First-principles data

formula & symmetry & case & functional & DOS within ~0.4 eV of E$_{F}$ [states/eV per atom] \\
\hline
Ir$_{3}$Cu & No. 123 & neutral Cu-site vacancy, 32-atom supercell & DFT-LDA & 0.847 \\